Calculated properties

IrMo5Te8 (space group P1), no spin
functional: r2SCAN+rVV10
formation energy per atom: -0.3 eV atom⁻¹

tetragonal Mg7Ni2Mn7O16 (space group P-42m, no. 111)
functional: r2SCAN+U
formation energy per atom: -2.3 eV atom⁻¹